rev-vdW-DF2 predicts that Ru(C6H6) adsorbed on Ru(10-11) has a shortest bond from adsorbate Ru to surface Ru of 2.40 Å, a shortest bond from adsorbate C to surface Ru of 2.12 Å, a longest C-C bond length within the adsorbate of 1.47 Å and a Ru-C bond length within the adsorbate of 2.10 Å.